DFT results

unsupported 6-cation-layer Hf0.5Zr0.5O2 (111) slab cleaved from the monoclinic P21/c phase, Hf and Zr in alternate planes, bare, doped with 1 La for Hf and 1 interstitial H per 49 Å² cell, dopants in the middle layers by PBEsol on r²SCAN+rVV10 geometries (remark: not checked against measurements) → dissolution energy of hexagonal La2O3 together with H2O (displaced host cations form monoclinic HfO2) 0.741 eV per La, magnitude of the dopant-induced change in the vacuum potential step across the slab 0.06 eV